DFT results

Ni2ZrSnO6 in R3 by r2SCAN+U -> bulk modulus B 190 GPa